{"compound": "CH₃OH* → CH₂OH* + H* on Mo(321) already carrying 1.2 × 10¹⁴ C₆H₆/cm²", "system": "supercell area of 1.67 nm²", "method": "harmonic transition-state theory on optB88-vdW//rev-vdW-DF2", "remark": "the same calculation in rev-vdW-DF2 missed its lab check on clean surfaces' barriers; any barrier to entering the layer is left out", "log10(reaction probability per collision from the gas) at 300 °C, site blocking by the layer ignored": -0.8}
{"compound": "HCHO* → HCO* + H* on Rh(111) already carrying 3.0 × 10¹⁴ PF₃/cm²", "system": "supercell area of 1.01 nm²", "method": "harmonic transition-state theory on optB88-vdW//rev-vdW-DF2", "remark": "the same calculation in rev-vdW-DF2 missed its lab check on clean surfaces' barriers; any barrier to entering the layer is left out", "log10(reaction probability per collision from the gas) at 300 °C, site blocking by the layer ignored": 0.0}
{"compound": "reaction Ir(EtCp)(chd)* → Ir(cyclo[C(CHCH3)CHCHCHCH])(chd)* + H* on Ir(211) precovered with 5.5 H per nm²", "system": "1.82 nm² cell, chd: 1,3-cyclohexadiene", "method": "harmonic transition-state theory on RPBE//rev-vdW-DF2", "remark": "may be too fast, as any rise to the separated fragments isn't counted", "log10(reaction probability per collision from the gas) at 300 °C, site blocking by the layer ignored": -11.5}
{"compound": "N₂H₄* dissociation to 2 NH₂* on the Ru(0001) surface covered with 2.0 CH₂CHCHCH₂ per nm²", "system": "supercell area of 1.02 nm²", "method": "harmonic transition-state theory on r2SCAN+rVV10//rev-vdW-DF2", "remark": "the same calculation in rev-vdW-DF2 missed its lab check on clean surfaces' barriers; any barrier to entering the layer is left out", "log10(reaction probability per collision from the gas) at 300 °C, site blocking by the layer ignored": 0.0}
{"compound": "SiHCl₃(ads) → SiCl₃(ads) + H(ads) on MoSi₂(112) (tetragonal, Si termination, F precoverage 16.9 nm⁻²)", "system": "supercell area of 1.24 nm²", "method": "harmonic transition-state theory on optB88-vdW//rev-vdW-DF2", "remark": "the same calculation in rev-vdW-DF2 missed its lab check on clean surfaces' barriers; the layer has a lower arrangement that the search missed; the surface itself rearranges; the layer rearranges into a higher form than its reference, and a lower one may exist; may include a further rebuilding of the surface; further bonds break past the saddle", "log10(reaction probability per collision from the gas) at 300 °C, site blocking by the layer ignored": -28.6}